{"compound": "Cs2 H2 Pd1", "space_group": "Pnnm", "system": "(001) surface plane, 8.1 Å film", "method": "optB88-vdW", "computed VBM–CBM gap [eV]": 1.37}
{"compound": "Co1 In1 Mg3", "space_group": "P4/mmm", "method": "WC", "computed VBM–CBM gap [eV]": 0.00}
{"compound": "Mo3 V1", "space_group": "Fm-3m", "system": "(110) surface plane, 4.4 Å film", "method": "DFT-r2SCAN", "computed VBM–CBM gap [eV]": 0.00}
{"compound": "Cd1 Ge1 K2 Se4", "space_group": "I-42m", "system": "(001) surface plane, 13.6 Å film", "method": "DFT-HSE06", "computed VBM–CBM gap [eV]": 0.64}